Computed values

monoclinic GeNiPdSi (010) (P2_1/m, no. 11), 6.9 Å thin film by DFT (PBE) (remark: doubtful: it includes the strain energy of another functional's geometry) → γ_surf 1.4 J/m2
FeB-type titanium monosilicide (001), 7.4 Å thin film by r2SCAN meta-GGA → γ_surf 2.6 J/m2
rhombohedral AlInO3 (11-20) (R3c, no. 161), 7.7 Å thin film by DFT (PBEsol) → γ_surf 1.4 J/m2
orthorhombic distrontium copper trioxide (Sr2CuO3) (Immm, no. 71), (001) surface plane, 6.3 Å thin film by DFT (PBEsol) → γ_surf 0.6 J/m2
B1 germanium carbide (001), 15.2 Å thin film by WC (remark: doubtful: it includes the strain energy of another functional's geometry) → γ_surf 0.9 J/m2
rock salt lead monoselenide (110) (Fm-3m, no. 225), 6.6 Å thin film by RPBE (remark: doubtful: it includes the strain energy of another functional's geometry) → γ_surf 0.4 J/m2
wurtzite AlAs (P63mc), (10-10) surface, 3.5 Å film by r2SCAN meta-GGA → γ_surf 0.6 J/m2
Heusler GeMnNi2 (110), 8.2 Å thin film by DFT-LDA (remark: doubtful: it includes the strain energy of another functional's geometry) → γ_surf 1.8 J/m2
orthorhombic ordered Hf0.5Zr0.5O2 (100) (Cmmm, no. 65), 6.9 Å thin film by DFT (PBE) → γ_surf 0.7 J/m2
trigonal NiPdSeTe (11-20) (P3m1, no. 156), 5.9 Å thin film by PET-OMat-S (machine-learned potential) → γ_surf 0.4 J/m2
monoclinic MnP4Rh (110) (P2/m, no. 10), 9.7 Å thin film by PBE+rVV10L (remark: doubtful: it includes the strain energy of another functional's geometry) → γ_surf 1.6 J/m2
fluorite-type strontium difluoride (311), 13.9 Å thin film by DFT (PBE) (remark: doubtful: it includes the strain energy of another functional's geometry) → γ_surf 0.9 J/m2 [lab value: SrF2 (fluorite, Fm-3m): surface energy 0.356 J/m² (controlled cleavage)]